compound  system  method  remark  result
clean ($\bar{1}$11) face of HfO$_2$ in the monoclinic phase  surface Hf atom (bonded to 6 O, and to O of the adsorbate; 0.9 Å below the adsorbate-free surface's top heavy atom; one of 3 alike) beside intact adsorbed Mo(CO)6, at a coverage of 0.76/nm²  r2SCAN ΔSCF on r2SCAN+rVV10 geometries  its lab check passed, but had no case like this; its calibration, in a metal, may not carry over; less sure for a transition metal in a compound  BE(Hf 4f7/2) relative to E$_{vac}$ of the surface prior to adsorption (single-line experimental calibration) 21.63 eV
(Y, Al) co-substituted perovskite CaTiO$_3$ (6 Y on Ca sites and 6 Al on Ti sites per 8 formula units)  single SQS, zero stress, space group Pm, pseudocubic axes a ≤ b ≤ c  DFT (LDA)  not checked against measurements; the perovskite cell's tilts and polarity may come from its cation order; includes local shifts around the defects  average a-axis polar displacement of titanium atoms 0.000 Å; mean Ti polar displacement ⟨u$_b$⟩ 0.044 Å; mean Ti polar displacement ⟨u$_c$⟩ 0.037 Å; ionic polarization P$_{ion}$ (nominal charges) 1.0 μC/cm2
a-Si$_2$N$_2$O (NH$_2$: 1.7 nm⁻², OH: 3.4 nm⁻², NH: 3.4 nm⁻²)  reaction O-H* + SiH3Cl → O-SiH3* + HCl, in-plane cell area 1.18 nm²  HSE06-D3(BJ)//r2SCAN+rVV10  not checked against measurements; its edge-sharing tetrahedra may be unusually reactive; one patch of a glass that a learned potential made; the slab has a lower form  reaction energy to the adsorbed products, relative to the separated reactants -0.45 eV; ΔE$_{rxn}$ (separated reactants → separated products) -0.28 eV; product desorption energy 0.16 eV
asymmetric 33.6° grain boundary (-2 -13 5)/(-3 -3 2) (Σ33) in L12 Al3Sc  -  DFT (r2SCAN)  not checked against measurements; a lower structure may exist  grain boundary energy 1.21 J/m^2
4H-silicon carbide  Ni$_\text{Si}$ center, 4H structure, defect on Si_h with net charge -1 and 3 unpaired electrons, carrier scattering not included, 1e20 defects per cm³, mean over crystal directions  r2SCAN + T-matrix and Boltzmann transport  this method missed its lab check on dopants that give free carriers; the defect's scattering is probably a little low; leaves out scattering by the defect's spin or reorientation  κ$_L$ (300 K, defect IFC perturbation only) 316 W/(m K)
pristine Cu$_2$O(111)  ordered monolayer of the phosphonic acid C7H9O3P (R-PO(OH)2 → RPO3H* + H*, R = benzyl, H* on a surface anion), molecular coverage 3.23 nm⁻², 1 per periodic cell  rev-vdW-DF2  this kind of calculation missed its lab check; a non-stoichiometric surface may be more stable; includes a rearrangement of the surface  monolayer height, measured from the uncoated surface's highest atom to the molecules' highest atom with H omitted 6.5 Å
Ta vacancy in a stack of amorphous HfO2 between TaN(001) electrodes with 4.8 more O per nm²  electrode plane in contact with the oxide, interface 1, first shell of 5 N + 1 O, defect coverage 8.0×10¹³ cm⁻²  LAK  one site in one model; includes a wider rearrangement of the stack; only its sign was checked against measurements  electron Schottky barrier shift (positive if the effective work function rises) 0.16 eV
amorphous SiO$_2$ slab bearing 4.1 OH per square nanometer of surface  band of the O-H stretch of OH bonded to Hf and Si (one mode per cell) at the reacting site before the step O-H* + (O)2HfCl2* → (O)3HfCl* + HCl (earlier: HfCl4 binds at O-H and loses Cl as HCl, then the grafted group loses Cl as HCl to another O-H), 1.5 nm² per periodic cell  rev-vdW-DF2  such values missed their lab check in r2SCAN+rVV10; one small patch, and a learned potential made the glass  vibrational frequency in the harmonic approximation 3505 1/cm
aqueous reaction H2O + H16Si10 (SMILES [SiH2]1[SiH]2[SiH2][SiH]3[SiH2][SiH]1[SiH2][SiH]([SiH2]2)[SiH2]3) → H16OSi10 (SMILES O[SiH]1[SiH]2[SiH2][SiH]3[SiH2][SiH]([SiH2]2)[SiH2][SiH]1[SiH2]3) + H2  non-ionized species at 1 mol·L⁻¹ in pure water, solvent not modeled explicitly  ωB97M-V/SMD//B3LYP-D4  checked against only a few measurements  ΔG of reaction (25 °C) -44.1 kJ/mol; reaction energy (electronic, no ZPE or thermal corrections) -32.3 kJ/mol
substitutional Ag on Si sites at the Σ11 (113)[1$\bar{1}$0] symmetric tilt grain boundary of fluorite-type CoSi$_2$  on a Si site at a distance of 1.6 Å from the grain boundary plane, 1 solute atom per 0.94 nm² of boundary  DFT (r2SCAN)  not checked against measurements  solute binding energy relative to a substitutional site in bulk CoSi$_2$, negative if bound -1.09 eV
a-In-Ga-O (cation ratio In:Ga = 1:5)  In atom (bonded to 6 O at 2.07 to 2.39 Å), quenched sample no. 2, free of defects  r2SCAN with semicore states  such values missed their lab check, which had only other elements; a learned potential made the glass  ¹¹⁵In nuclear quadrupole coupling constant (C_Q) 259 MHz
amorphous In-Ga-Zn-O (In:Ga:Zn = 2:2:1)  O atom (bonded to 2 In and 1 Zn at 1.97 to 2.15 Å), quenched sample no. 3, free of defects  HSE06 on r2SCAN geometries  such values missed their lab check; a learned potential made the glass  NQCC C_Q for ¹⁷O 4.34 MHz